## Hf3ZrO8 (Pm)
DFT (PBEsol) results
volume: 10 Å³/atom

## monoclinic Ge10SiC (Cm, no. 8), at 4 GPa
HSE06 hybrid DFT results
N(E) within ~0.4 eV of EF: 0.050 states/eV per atom

## orthorhombic HgSnBi2 (Pmmn, no. 59)
optB88-vdW results
theoretical energy gap: 0.0 eV

## cubic CaSiS3 (Pm-3m, no. 221)
GAM results
volume: 19 Å³/atom

## trigonal TaNbW2Co8 (P3m1, no. 156)
DFT-LDA results
N(E) within ~0.4 eV of EF: 1.502 states/eV per atom

## tetragonal Ba2Pt3CuSn4 (P-4m2, no. 115)
DFT (PBEsol) results
remark: without LO-TO splitting
ω_max(Γ): 176 cm^-1

## EuHCl (P4/nmm), +1% uniaxial strain along [110], other dimensions held
HSE06 hybrid DFT results
magnetic moment: 2.3 μB/atom

## trigonal HfNbPtS6 (P3m1, no. 156)
r2SCAN+D3(BJ) results
volume: 20 Å³/atom

## orthorhombic Zr3Nb3Ir2 (Pmm2, no. 25), on the lattice of Ti3Nb3Ir2
r2SCAN-L results
N(E) within ~0.2 eV of EF: 0.749 states/eV per atom

## TaTi2O6 (P-31m), P-31m order with 67% unlike pairs
MGGAC results
magnetic moment: 0.1 μB/atom

## tetragonal Fe2Ni12GaSn (I4/mmm, no. 139)
r2SCAN meta-GGA results
magnetic moment: 0.8 μB/atom

## rhombohedral Ga4B3As7 (R3, no. 146)
DFT (PBEsol) results
volume: 18 Å³/atom

## orthorhombic Cu2InSn (Pmc21, no. 26)
PET-OMat-S (machine-learned potential) results
ΔEf: 0.0 eV atom⁻¹

## orthorhombic Cd5Ir6Al (Immm, no. 71)
DFT (PBEsol) results
volume: 16 Å³/atom

## CaNi2AlAs (I-4m2)
BEEF-vdW results
volume: 17 Å³/atom

## tetragonal BaSrCaFeSe6 (P42/mmc, no. 131)
HISS results
magnetic moment: 0.1 μB/atom